DFT results

r²SCAN on r²SCAN+rVV10 geometries run on hydrogenated amorphous silicon carbonitride (a-SiCN:H, 39 at.% H, Si36N22C28H54 cell), reaction Si-CH3 + HBr → Si-Br + CH4 of one molecule with one Si-CH3 bond, attack at the Si of one SiN2C2 unit, 1.87 Å bond picked for low final-state energy, leaving C attached to 3 H and 1 Si at 110°, 111° and 113° to this bond (remark: barely checked against measurements; the glass is a bond-switching model; probably about 0.2 eV too low, to judge by coupled cluster on molecules) finished: transition-state energy relative to the gas-phase molecule and pristine glass = 1.15 eV, ETS − E(lowest state of the molecule beside the bond) = 0.51 eV
HSE06-D3(BJ)//r²SCAN+rVV10 run on amorphous Al2O3 with 7.2 OH per nm², reaction O-[C4H12NSi]* + Hf(NMe2)4 → O-Hf(NMe2)3* + [C4H12NSi]NMe2 (Hf(NMe2)4 = tetrakis(dimethylamido)hafnium) at a full inhibitor layer of bis(dimethylamino)dimethylsilane (bound by SiMe2(NMe2)2 + H* → SiC4H12N* + C2H7N; 1.8 per nm²), 1.11 nm² cell (remark: not checked against measurements; from a constrained structure, not a true saddle; one patch of a glass that a learned potential made; the slab has a lower form) finished: transition-state energy relative to the separated reactants = 1.58 eV, activation barrier from the adsorbed state = 2.26 eV
rev-vdW-DF2 on r²SCAN+rVV10 geometries run on Si32P4O74 model of phosphosilicate glass with one phosphorus atom per eight silicon atoms, reaction Si-O + H2O → Si-OH + H-O of one molecule with one Si-O bond, minimum encountered when sampling such bonds (remark: barely checked against measurements; the glass is a bond-switching model; probably about 0.2 eV too low, to judge by coupled cluster on molecules) finished: transition-state energy relative to the gas-phase molecule and pristine glass = 0.24 eV
HSE06-D3(BJ)//r²SCAN+rVV10 run on a-Si3N4 slab terminated by NH2 (4.3 nm⁻²) and NH (4.3 nm⁻²), reaction N-H* + Ru(tmm)(CO)3 → N-Ru(CO)3(tmm·H)* (Ru(tmm)(CO)3 = tricarbonyl(trimethylenemethane)ruthenium) at a full inhibitor layer of trichloro(propyl)silane (bound by Si(nPr)Cl3 + H* → SiC3H7Cl2* + HCl; 2.6 per nm²), less one molecule per cell,, in-plane cell area 1.16 nm² (remark: not checked against measurements; from a constrained structure, not a true saddle; its edge-sharing tetrahedra may be unusually reactive; one patch of a glass that a learned potential made; the slab has a lower form; the true top may be higher) finished: transition-state energy relative to the separated reactants = 1.10 eV, activation barrier from the adsorbed state = 1.64 eV, ΔE‡ shift of the TS level by the inhibitor (inhibited − uninhibited, best site on each) = 0.75 eV
r²SCAN+rVV10 run on hydrogenated amorphous silicon carbonitride (SiCN:H) with 21% H (modelled as Si46N32C26H28), reaction Si-N + NH3 → Si-NH2 + H-N of one molecule with one Si-N bond, at one 1.84 Å bond picked for a low transition state, with the attacked Si bonded to 1 N and 3 C, and the leaving N to 3 Si at angles of 84° and 132° to the bond (remark: barely checked against measurements; the glass is a bond-switching model; this glass's gap and easiest reactions may be those of defects; probably about 0.2 eV too low, to judge by coupled cluster on molecules) finished: transition-state energy relative to the gas-phase molecule and pristine glass = -0.08 eV, ETS − E(lowest state of the molecule beside the bond) = 0.28 eV
r²SCAN+rVV10 run on clean W(110), reaction Hf(NMe2)4 → C8H23HfN4* + H* (by C-H scission; Hf(NMe2)4 = tetrakis(dimethylamido)hafnium) at a full inhibitor layer of CF3COOH (bound by CF3COOH → C2OF3* + O* + ½ H2; 3.4 per nm²), in-plane cell area 1.48 nm² (remark: not checked against measurements; from a constrained structure, not a true saddle) finished: transition-state energy relative to the separated reactants = -1.58 eV, ΔE‡ shift of the TS level by the inhibitor (inhibited − uninhibited, best site on each) = 2.04 eV
rev-vdW-DF2//r²SCAN+rVV10 run on amorphous MoO3 with an OH density of 4.1 nm⁻², as a model of native Mo oxide, reaction O-H* + MoO2Cl2 → O-MoO2Cl* + HCl at a full inhibitor layer of (dimethylamino)trimethylsilane (bound by SiMe3(NMe2) + H* → SiC3H9* + C2H7N; 2.7 per nm²), less one molecule per cell,, in-plane cell area 1.46 nm² (remark: not checked against measurements; from a constrained structure, not a true saddle; one patch of a glass that a learned potential made) finished: transition-state energy relative to the separated reactants = -0.03 eV, activation barrier from the adsorbed state = 0.72 eV, ΔE‡ shift of the TS level by the inhibitor (inhibited − uninhibited, best site on each) = -0.19 eV
HSE06-D3(BJ)//r²SCAN+rVV10 run on amorphous SiO2 with 4.1 OH per nm², reaction [C5H9O2]* + Mo(CO)6 → [C5H9O2]Mo(CO)5* + CO at a full inhibitor layer of pivalic acid (bound by tBuCOOH + OH* → C5H9O2* + H2O; 2.8 per nm²), 1.45 nm² cell (remark: not checked against measurements; one patch of a glass that a learned potential made; the slab has a lower form) finished: transition-state energy relative to the separated reactants = 0.90 eV, activation barrier from the adsorbed state = 1.47 eV, final-state energy with products adsorbed, relative to reactants at infinite separation = 0.57 eV, reaction energy including product desorption, relative to the separated reactants = 0.54 eV
r²SCAN+rVV10 run on bare Mo(110), reaction Ru(tmm)(CO)3 → Ru(tmm)(CO)2* + CO* (Ru(tmm)(CO)3 = tricarbonyl(trimethylenemethane)ruthenium) at a full inhibitor layer of (dimethylamino)trimethylsilane (bound by SiMe3(NMe2) → SiC5H14N* + ½ H2; 2.0 per nm²), less one molecule per cell,, 1.54 nm² cell (remark: not checked against measurements; from a constrained structure, not a true saddle) finished: transition-state energy relative to the separated reactants = -5.06 eV, activation barrier from the adsorbed state = 0.56 eV, ΔE‡ shift of the TS level by the inhibitor (inhibited − uninhibited, best site on each) = 0.29 eV
PBE0-D3(BJ) on r²SCAN+rVV10 geometries run on borophosphosilicate glass with three B and two P to 14 Si (modelled as Si28B6P4O75), reaction B-O + HF → B-F + H-O of one molecule with one B-O bond, at one 1.37 Å bond picked for a low transition state, with the attacked B bonded to 3 O, and the leaving O to 1 B and 1 Si at an angle of 127° to the bond (remark: barely checked against measurements; the glass is a bond-switching model; probably about 0.2 eV too low, to judge by coupled cluster on molecules) finished: transition-state energy relative to the gas-phase molecule and pristine glass = 0.65 eV, ETS − E(lowest state of the molecule beside the bond) = 1.02 eV
ωB97M-V//r²SCAN+rVV10 run on a-HfO2 (6.7 OH/nm²), reaction Hf(NMe2)4 → HfC8H24N4(H)* (in which the surface's O-H bond parts, with what it took from the surface in brackets; Hf(NMe2)4 = tetrakis(dimethylamido)hafnium) at a full inhibitor layer of aniline (bound by aniline + OH* → C6H6N* + H2O; 4.2 per nm²), less one molecule per cell,, in-plane cell area 1.19 nm² (remark: not checked against measurements; from a constrained structure, not a true saddle; one patch of a glass that a learned potential made) finished: transition-state energy relative to the separated reactants = -0.96 eV, activation barrier from the adsorbed state = 0.14 eV, ΔE‡ shift of the TS level by the inhibitor (inhibited − uninhibited, best site on each) = 1.69 eV
PBE0-D3(BJ) on r²SCAN+rVV10 geometries run on amorphous SiO2 with one OH group to six Si (modelled as Si36O75H6), reaction Si-O + NH3 → Si-NH2 + H-O of one molecule with one Si-O bond, at one 1.64 Å bond picked for a low transition state, with the attacked Si bonded to 4 O, and the leaving O to 2 Si at an angle of 120° to the bond (remark: barely checked against measurements; the glass is a bond-switching model; probably about 0.2 eV too low, to judge by coupled cluster on molecules) finished: transition-state energy relative to the gas-phase molecule and pristine glass = 0.31 eV, ETS − E(lowest state of the molecule beside the bond) = 0.90 eV
optB88-vdW//r²SCAN+rVV10 run on Ru(0001) surface covered by disordered RuO2 with 3.8 OH/nm² (Ru native-oxide model), reaction O-H* + Hf(NMe2)4 → O-Hf(NMe2)3* + HNMe2 (Hf(NMe2)4 = tetrakis(dimethylamido)hafnium) at a full inhibitor layer of (dimethylamino)trimethylsilane (bound by SiMe3(NMe2) + H* → SiC3H9* + C2H7N; 2.5 per nm²), in-plane cell area 1.57 nm² (remark: not checked against measurements; a surface atom is drawn up, over an unknown barrier; its electronic state is in doubt; one patch of a glass that a learned potential made; the top may be a constrained point on the way into the layer) finished: transition-state energy relative to the separated reactants = 0.14 eV, ΔE‡ shift of the TS level by the inhibitor (inhibited − uninhibited, best site on each) = 3.36 eV
optB88-vdW//r²SCAN+rVV10 run on clean Ru(0001), reaction HfCpCl3 → C5H4Cl3Hf* + H* (by C-H scission; HfCpCl3 = trichloro(cyclopentadienyl)hafnium) at a full inhibitor layer of (dimethylamino)trimethylsilane (bound by SiMe3(NMe2) → SiC5H14N* + ½ H2; 1.9 per nm²), in-plane cell area 1.57 nm² (remark: not checked against measurements; the inhibitors move aside, over an unknown barrier; the top may be a constrained point on the way into the layer) finished: transition-state energy relative to the separated reactants = -0.08 eV, ΔE‡ shift of the TS level by the inhibitor (inhibited − uninhibited, best site on each) = 1.65 eV
r²SCAN+rVV10 run on TiN(111) capped by 1 ML O in the next-layer N positions, with one in three O bearing H, reaction O-H* + AlMe2(OiPr) → O-AlMe(OiPr)* + CH4 (AlMe2(OiPr) = isopropoxodimethylaluminium), in-plane cell area 0.93 nm² (remark: this method missed its lab check on barriers) finished: transition-state energy relative to the separated reactants = -1.98 eV
r²SCAN+rVV10 run on amorphous-phase CaMgSi2O6, reaction Mg-O + H2O → Mg-OH + H-O of one molecule with one Mg-O bond, at one 1.91 Å bond picked as typical, with the attacked Mg bonded to 4 O, and the leaving O to 1 Si, 1 Mg and 1 Ca at angles of 98° and 142° to the bond (remark: barely checked against measurements; a learned potential made the glass; other bonds change too; probably about 0.2 eV too low, to judge by coupled cluster on molecules; the search is unsure in glasses with a metal; the attacked bond doesn't fully break) finished: transition-state energy relative to the gas-phase molecule and pristine glass = 1.08 eV
HSE06-D3(BJ)//r²SCAN+rVV10 run on hydroxylated monoclinic ZrO2 (-111) surface with a bridging OH density of 4.5 nm⁻², reaction O-H* + MoCl5 → O-MoCl4* + HCl at a full inhibitor layer of trimethoxy(propyl)silane (bound by Si(nPr)(OMe)3 + H* → SiC5H13O2* + CH4O; 2.3 per nm²), in-plane cell area 1.33 nm² (remark: not checked against measurements; a higher saddle may lie on the way; from a constrained structure, not a true saddle) finished: transition-state energy relative to the separated reactants = 2.29 eV, activation barrier from the adsorbed state = 2.95 eV, ΔE‡ shift of the TS level by the inhibitor (inhibited − uninhibited, best site on each) = 4.73 eV
ωB97M-V//r²SCAN+rVV10 run on amorphous Ta2O5 with 4.7 OH per nm², reaction O-H* + MoO2Cl2 → O-MoO2Cl* + HCl at a full inhibitor layer of butanethiol (bound by BuSH + OH* → C4H9S* + H2O; 3.1 per nm²), 1.27 nm² cell (remark: not checked against measurements; one patch of a glass that a learned potential made; the slab has a lower form) finished: transition-state energy relative to the separated reactants = 0.13 eV, activation barrier from the adsorbed state = 1.15 eV, ΔE‡ shift of the TS level by the inhibitor (inhibited − uninhibited, best site on each) = 1.25 eV, final-state energy with products adsorbed, relative to reactants at infinite separation = -0.43 eV, reaction energy including product desorption, relative to the separated reactants = -0.12 eV
r²SCAN on r²SCAN+rVV10 geometries run on OSG network (SiCOH) of composition Si27C18O45H54 with 1.5 silicon atoms per CH3 group, reaction Si-O + NH3 → Si-NH2 + H-O of one molecule with one Si-O bond, at a typical Si–O–Si linkage of 145°, breaking bond 1.61 Å, target Si bonded to 4 O, leaving O to 2 Si (remark: barely checked against measurements; the glass is a bond-switching model; probably about 0.2 eV too low, to judge by coupled cluster on molecules) finished: transition-state energy relative to the gas-phase molecule and pristine glass = 1.80 eV, ETS − E(lowest state of the molecule beside the bond) = 1.99 eV
optB88-vdW//r²SCAN+rVV10 run on clean Cu(111), reaction SiH3(NiPr2) → C6H16NSi* + H* (by C-H scission; SiH3(NiPr2) = (diisopropylamino)silane) at a full inhibitor layer of butanethiol (bound by BuSH → C4H9S* + ½ H2; 6.1 per nm²), in-plane cell area 1.48 nm² (remark: not checked against measurements; a surface atom is drawn up, over an unknown barrier; from a constrained structure, not a true saddle) finished: transition-state energy relative to the separated reactants = 4.16 eV, activation barrier from the adsorbed state = 4.71 eV, ΔE‡ shift of the TS level by the inhibitor (inhibited − uninhibited, best site on each) = 3.74 eV
optB88-vdW//r²SCAN+rVV10 run on Cu2O(100) with 5.6×10¹⁴ cm⁻² bridging OH (copper native oxide model), reaction O-[C6H11]* + Hf(NMe2)4 → O-Hf(NMe2)3* + [C6H11]NMe2 (Hf(NMe2)4 = tetrakis(dimethylamido)hafnium) at a full inhibitor layer of 3-hexyne (bound by hexyne + H* → C6H11*; 2.8 per nm²), less one molecule per cell,, in-plane cell area 1.43 nm² (remark: not checked against measurements; an unconfirmed saddle) finished: transition-state energy relative to the separated reactants = 0.63 eV, activation barrier from the adsorbed state = 1.70 eV